[r2SCAN meta-GGA] Ag2MnGeSe4 in I-4: net spin moment = 0.00 μB/atom